Q: What does PBEsol against the same mixture relaxed again give for SrMg3Cd2 (P6/mmm, No. 191) (compare: mixture)?
A: The PBEsol energy relative to the mixture of competing phases is 5 meV per atom.

Task: estimate the PBEsol against the same mixture relaxed again result for Zn8Si18O41(BO3)2 (C2, No. 5) (compare: mixture).
Answer: PBEsol energy relative to the mixture of competing phases 32 meV per atom

Q: What does PBEsol against the same mixture relaxed again give for CoScTe (F-43m) (compare: mixture)?
A: The PBEsol energy relative to the mixture of competing phases is -16 meV per atom.

Task: estimate the PBEsol against the same mixture relaxed again result for Rb2NaBiF6 (P21/c, No. 14) (compare: mixture).
Answer: PBEsol energy relative to the mixture of competing phases 7 meV per atom